## beta-Si3N4, carbon–hafnium complex (CSi–HfSi), charge -1, spin 1/2, about Cs symmetry, nucleus: Si with 4 N at 1.73 to 1.74 Å, 2.65 Å from the atom with the most spin, mean of 2 alike
DFT-HSE06 results
remark: the isotropic part lacks core polarization
eigenvalue of A(²⁹Si) closest to zero: -26.3 MHz
²⁹Si principal hyperfine coupling constant (intermediate in magnitude): -27.3 MHz
²⁹Si principal hyperfine coupling constant of largest magnitude: -32.6 MHz

## monoclinic HfO2, fluorine–titanium complex (FO–TiHf), charge 0, spin 1/2, on the O site with 3 Hf at a mean 2.08 Å, about C1 symmetry, nucleus: F with 2 Hf at 2.12 to 2.24 Å and 1 Ti at 2.21 Å, part of the defect, 2.21 Å from the atom with the most spin
DFT-HSE06 results
remark: in a test radical the isotropic part was over 25% off the all-electron value
¹⁹F isotropic hfc constant: 0.54 MHz
¹⁹F axial hyperfine parameter (A∥ − a_iso)/2: 12.0 MHz

## complex of added F and an N dangling bond (two Si nearest neighbors) in the vicinity of the Si2N2O/Si(001) interface, 4.6 Å into the amorphous Si2N2O from interface 1
DFT-r2SCAN results
remark: one site in one model; shallow levels aren't counted; a lower structure may be missing
q for all EF within the Si band gap: 0.00 e

## (0001)-oriented α-Al2O3 with a bare surface, gain peak (mostly the symmetric C-H stretch of CH3 bonded to N) in the infrared difference spectrum (after less before, reacting groups only, field normal to the surface, 20 cm-1 line width) of the step SiMe2(NMe2)2 → SiMe2(NMe2)* + NMe2*, 1.4 nm² cell
r2SCAN+rVV10 results
remark: not checked against measurements; other bonds also changed, which the equation doesn't show; the product may have lower forms
IR intensity gained per cell (single-line equivalent at equal height): 26 km/mol

## Si(111), with one OH on each top Si atom, O atom (in Cl2MoO2; bonded to Mo; accepting an H bond from O) of reacted MoO2Cl2 (split into Cl2MoO (on O) and O (on Si)), coverage 0.87 per nm²
r2SCAN ΔSCF on r2SCAN+rVV10 geometries results
remark: not checked against measurements; an idealized termination; other products may be lower
initial-state term of ΔEB(O 1s) relative to O attached to Mo in MoO2Cl2 gas: -1.52 eV

## quartz (SiO2) in P3221, gallium–lithium complex (Ga_Si–Li_i), charge +1, spin 1/2, about C1 symmetry, nucleus: O with 2 Si at 1.59 to 1.64 Å, 2.54 Å from the atom with the most spin
r2SCAN on HSE06 geometries results
remark: HSE06, which gave the structure, may spread the hole too far
¹⁷O quadrupole coupling constant: -4.71 MHz
Voronoi atomic spin population ρ: 0.075 electrons

## 4H-SiC in P63mc, defect pair of substitutional chlorine on the carbon site and substitutional vanadium on the silicon site, 4H polytype, charge +1, spin 3/2, on the quasi-cubic site of C and the quasi-cubic site of Si, about Cs symmetry, nucleus: Si with 4 C at 1.88 to 1.90 Å, 5.62 Å from the atom with the most spin
PBEsol on HSE06 geometries results
remark: the isotropic part lacks core polarization
isotropic ²⁹Si hyperfine parameter A_iso: -31.4 MHz
anisotropic ²⁹Si hyperfine constant b (A∥ = a + 2b): -0.48 MHz

## Ru in Fm-3m, in shear on (111) along [11-2], other stresses relaxed
RPBE results
Cauchy shear stress at 1.4% shear strain: 1.92 GPa
Cauchy shear stress at 3.5% shear strain: 4.72 GPa
Cauchy shear stress at 7% shear strain: 9.48 GPa

## C1 Hf1 in Fm-3m, vacancy-mediated migration of palladium, on Hf's site, paired with a vacancy of Hf
optB86b-vdW on r2SCAN geometries results
remark: the same calculation in r2SCAN missed its lab check; a lower path may be missing
Q at fixed vacancy concentration: 3.38 eV

## hydroxylated hexagonal La2O3(0001) (10.0 OH/nm²), surface O atom (bonded to 3 La, and to Si of the adsorbate; 0.2 Å below the adsorbate-free surface's top heavy atom) beside the adsorbed product of the step O-H* + Si2Cl6 → O-Si(SiCl3)Cl2* + HCl (SiCl3 = trichlorosilyl), coverage 0.83 per nm²
PBEsol ΔSCF on r2SCAN+rVV10 geometries results
remark: its lab check passed, but had no case like this; one of several forms of this termination; the surface is metastable, as it has a lower form; the substrate's O line converged slowly; the product may have lower forms; a little less sure, as it converged slowly
ΔEB(O 1s) relative to the substrate line: 1.72 eV

## In-Ga-Zn oxide (amorphous, 3:1:1 metal atomic ratio), O atom (bonded to 3 In and 1 Zn; 2.78 Å from the defect) at interstitial H (charge -1; as H on metal; nearest metals Zn at 1.9 Å, In at 1.9 Å, In at 2.1 Å, In at 3.1 Å and In at 3.2 Å)
HSE06 on r2SCAN geometries results
remark: such values missed their lab check; a learned potential made the glass; usually not the lowest form at this charge; includes a lasting rearrangement of the glass
¹⁷O NMR quadrupolar coupling parameter C_Q: -1.63 MHz

## Si2 W1 in I4/mmm, vacancy-mediated migration of vanadium, on W's site, paired with a vacancy of W
DFT-r2SCAN results
remark: not checked against measurements; may not be converged with the cell's size
vacancy–solute binding energy, positive for attraction: -0.02 eV